First-principles data

CdHgZn2Se3Te (P1) | PET-MAD-S 1.6 (machine-learned potential) | formation energy from the elements -0.63 eV/atom
CaH2 (Fm-3m) | DFT (LDA) | formation energy from the elements -0.69 eV/atom; vs measured: CaH2 (Pnma): formation enthalpy = -189 kJ/mol, or -0.653 eV/atom (298.15 K)
Pt2MoZr3Si3 (Amm2) | PET-OMat-S (machine-learned potential) | formation energy from the elements -0.99 eV/atom
Ag3Na3As2 (R-3m) | DFT (r2SCAN) | formation energy from the elements -0.35 eV/atom